DFT results

Q: What does PBEsol on HSE06 geometries give for a defect pair of C on the N site and C on the N site in wurtzite AlN (charge +1, spin 1/2, about Cs symmetry, nucleus: Al with 3 N at 1.89 Å and 2 C at 1.94 to 2.30 Å, 1.94 Å from the atom with the most spin) (remark: this charge is never the stable one; the isotropic part lacks core polarization)?
A: The ²⁷Al Fermi contact coupling A_iso is -7.94 MHz and the axial part b of the aluminum-27 hyperfine interaction (A∥ = A_iso + 2b) is -0.60 MHz.

Q: What does r²SCAN on HSE06 geometries give for Re on Al's site in α-Al2O3 [R-3c] (charge -1, spin 1/2, about C1 symmetry, nucleus: Al with 6 O at 1.81 to 1.98 Å, 3.47 Å from the atom with the most spin) (remark: the isotropic part lacks core polarization)?
A: The ²⁷Al Fermi contact coupling A_iso is 13.2 MHz and the axial part b of the aluminum-27 hyperfine interaction (A∥ = A_iso + 2b) is 1.00 MHz.